* As16S17 (P2): DFT-HSE06 calculated least direct gap 2.31 eV
* half-Heusler LiMgSb (No. 216): DFT-r2SCAN density 3.51 g/cm³, energy above competing phases 215 meV/atom, cohesive energy 2.43 eV/atom